Computed values

PET-OMAD-S (machine-learned potential) gives tetragonal Cu2HgSiSe4 in I-42m, no. 121 ((001) biaxial strain, ε = -4.5%) a volume of 21.3 Å³ per atom. DFT-HSE06 gives In2AlGaN2Sb2 in Pm a volume of 22.2 Å³ per atom. OFR2 gives tetragonal Zr3Rh2Cu in P4/mmm, no. 123 a volume of 17.2 Å³ per atom. PET-OMat-S (machine-learned potential) gives orthorhombic Rb2PdOSe in Imm2, no. 44 a volume of 25.1 Å³ per atom. DFT-PBEsol predicts that tetragonal TiNbGe in I4/mmm, no. 139 has a volume of 16.6 Å³ per atom. rVV10 predicts that trigonal TaWS2Se2 in P3m1, no. 156 has a volume of 20.7 Å³ per atom. OFR2 predicts that tetragonal InGa3N4 in P-4m2, no. 115 has a volume of 12.3 Å³ per atom. HSE12s+SOC gives monoclinic Ba4Mg2BiAsSb2 in Pm, no. 6 a volume of 37.2 Å³ per atom.